m-lanthanum vanadate by r2SCAN -> magnetic moment 0.0 μB per atom
orthorhombic GePS (Cmcm) by r2SCAN -> magnetic moment 0.0 μB per atom
triclinic ordered In$_{1.5}$Al$_{0.5}$Se$_3$ (P1) by r2SCAN+rVV10 -> magnetic moment 0.0 μB per atom
hexagonal CsBr$_3$Cl$_2$ (P6$_3$/mmc) by r2SCAN+rVV10 -> magnetic moment 0.0 μB per atom
La6MoO12 (R-3) by r2SCAN -> magnetic moment 0.0 μB per atom
cubic Ir$_4$Sr$_3$Ge$_4$ (I-43m) by r2SCAN -> magnetic moment 0.0 μB per atom
monoclinic LiScC$_2$N$_4$ (C2/m) by HSE06 -> magnetic moment 0.0 μB per atom
rhombohedral antimony tribromide (SbBr$_3$) (R-3c) by r2SCAN+rVV10 -> magnetic moment 0.0 μB per atom
rhombohedral Hf$_3$La$_4$O$_{12}$ (R-3) by r2SCAN -> magnetic moment 0.0 μB per atom
tetragonal Bi$_2$Ni$_2$TiMg (I-42d) by r2SCAN+rVV10 -> magnetic moment 0.0 μB per atom
cubic Ir$_2$ZnTe$_4$ (Fd-3m) by r2SCAN+rVV10 -> magnetic moment 0.0 μB per atom
orthorhombic ZnLuKS$_3$ (Cmcm) by HSE06+D3 -> magnetic moment 0.0 μB per atom
CaHTeI (Pmn21) by r2SCAN+rVV10 -> magnetic moment 0.0 μB per atom
tetragonal BeLiGe (P4/nmm) by r2SCAN -> magnetic moment 0.0 μB per atom
NaLi2Ge (Fm-3m) by r2SCAN -> magnetic moment 0.0 μB per atom
tetragonal lithium sodium sulfate (NaLiSO$_4$) (I-4) by r2SCAN -> magnetic moment 0.0 μB per atom
monoclinic BiTl$_2$F$_7$ (Cm) by r2SCAN -> magnetic moment 0.0 μB per atom
trigonal ZrInS$_2$ (P-3m1) by r2SCAN -> magnetic moment 0.0 μB per atom
orthorhombic PdSr$_2$O$_3$ (Immm) by r2SCAN -> magnetic moment 0.0 μB per atom
rhombohedral VScSr$_2$O$_6$ (R32) by r2SCAN -> magnetic moment 0.0 μB per atom
orthorhombic lutetium chloride (LuCl$_3$) (Cmcm) by r2SCAN+rVV10 -> magnetic moment 0.0 μB per atom
tetragonal Bi$_3$Ac$_4$Po (I4/mmm) by r2SCAN+rVV10 -> magnetic moment 0.0 μB per atom
triclinic RbHTeO$_3$ (P1) by r2SCAN -> magnetic moment 0.0 μB per atom
cubic BaTe$_4$O$_{12}$ (Im-3) by r2SCAN -> magnetic moment 0.0 μB per atom
tetragonal BiPd$_5$CsS$_2$ (I4mm) by r2SCAN+rVV10 -> magnetic moment 0.0 μB per atom
cubic Tl$_2$PoBr$_6$ (Fm-3m) by r2SCAN+rVV10 -> magnetic moment 0.0 μB per atom
rhombohedral sodium hydrosulfide (NaSH) (R3m) by r2SCAN+rVV10 -> magnetic moment 0.0 μB per atom
rhombohedral CdTiB$_2$O$_6$ (R-3) by r2SCAN -> magnetic moment 0.0 μB per atom
TaO2(OH) (Cc) by r2SCAN+rVV10 -> magnetic moment 0.0 μB per atom
rutile MgF2 (P42/mnm) by r2SCAN -> magnetic moment 0.0 μB per atom
orthorhombic Cu$_2$TlI$_3$ (Cmcm) by r2SCAN+rVV10 -> magnetic moment 0.0 μB per atom
rhombohedral scandium bromide (ScBr$_3$) (R-3) by r2SCAN+D4 -> magnetic moment 0.0 μB per atom